First-principles data

crystal & symmetry & system & theory & remark & result \\
\hline
monoclinic HfO₂ & P2₁/c & Hf-site Ca paired with the H interstitial, charge 0, spin 1/2, about C1 symmetry, nucleus: O with 1 H at 1.78 Å, 2 Hf at 2.02 to 2.07 Å and 1 Ca at 2.24 Å, 2.76 Å from the atom with the most spin & HSE06 & this charge is never the stable one & a_iso(¹⁷O) -4.05 MHz; uniaxial hyperfine constant b of the oxygen-17 nucleus (A∥ = a + 2b) -3.39 MHz; ¹⁷O quadrupolar coupling constant CQ 1.70 MHz; quadrupole asymmetry parameter 0.25; N↑ − N↓ in the atom's Voronoi cell 0.018 electrons; spin-up minus spin-down s occupation in the atom's PAW sphere 0.001 electrons \\
the gas-phase ligand exchange RuOF4 + BCl3 → RuOClF3 + BCl2F & - & - & PBE0-D3(BJ)//ωB97X-D3(BJ) & not checked against measurements; part of the path wasn't followed, so the barrier may be higher & Δ‡H at 298 K (singlet PES, referenced to separated reactants) 26.1 kJ/mol \\